{"formula": "Ba8PtHf7O24", "sg": "P-3m1", "xc": "r2SCAN meta-GGA", "volume [Å³ per atom]": 14.8}
{"formula": "RbErO2", "sg": "R-3m", "xc": "r²SCAN0", "remark": "4f moments left out", "net moment [μB per atom]": 0.00}